Computed values

compound; symmetry; functional; hole conductivity effective mass (directional harmonic mean) [m_e]
InGaAl₂N₄; P6̄m2, hexagonal; DFT (PBEsol); 0.592